Computed values

Calculations on a P4mm PbZr0.5Ti0.5O3(001) slab between two NiO2-terminated LaNiO3(001) electrodes held at the same potential (17 cation planes thick, ending in PbO, ordered alloy, cubic perovskite LaNiO3 strained to fit the film, abrupt single-domain model, planes counted from the interface that the polarization points away from) with r2SCAN+rVV10 (remark: not checked against measurements; the electrode is strained by up to 5.1%) yield a mean cation Bader charge in cation plane 7 of 1.40 e, a mean cation Bader charge in cation plane 8 of 2.47 e, a mean cation Bader charge in cation plane 9 of 1.40 e, a mean cation Bader charge in cation plane 10 of 2.47 e, a mean cation Bader charge in cation plane 11 of 1.40 e and a mean cation Bader charge in cation plane 12 of 2.46 e.
Calculations on a ferroelectric o-phase (Pca21) Hf0.5Zr0.5O2 (001) layer between two grounded Ti-terminated TiN (111) contacts (8 cation planes thick, ordered alloy, rock-salt TiN strained to fit the film, abrupt single-domain model, polarization counted from cubic fluorite, with 1 O added for each outermost cation at its top interface, polarized away from the top interface, planes counted from the interface that the polarization points away from) with r2SCAN+rVV10 (remark: not checked against measurements; the film became distorted at an interface) yield a mean cation Bader charge in cation plane 7 of 2.54 e and a mean cation Bader charge in cation plane 8 of 1.97 e.
Calculations on a P4mm BaTiO3(001) slab between two SrO-terminated SrRuO3(001) electrodes held at the same potential (17 cation planes thick, ending in TiO2, cubic perovskite SrRuO3 strained to fit the film, abrupt single-domain model, with Al in place of all the outermost cations at its top interface, polarized toward the top interface, reached by spontaneous reversal from the opposite polarity, planes counted from the interface that the polarization points away from) with r2SCAN+rVV10 (remark: not checked against measurements) yield a mean cation Bader charge in cation plane 7 of 2.29 e, a mean cation Bader charge in cation plane 8 of 1.56 e, a mean cation Bader charge in cation plane 9 of 2.29 e, a mean cation Bader charge in cation plane 10 of 1.56 e, a mean cation Bader charge in cation plane 11 of 2.29 e and a mean cation Bader charge in cation plane 12 of 1.56 e.
With r2SCAN+rVV10, we obtain for (0001)-oriented wurtzite-type Al0.67Sc0.33N between Ti(0001) electrodes at zero bias (8 cation planes thick, ordered alloy with zigzag chains of the rarer cation, hcp Ti strained to fit the film, single domain, planes counted from the interface that the polarization points away from) (remark: not checked against measurements; an electrode reconstructed; an interface reacted) a mean cation Bader charge in cation plane 7 of 2.02 e and a mean cation Bader charge in cation plane 8 of 0.01 e.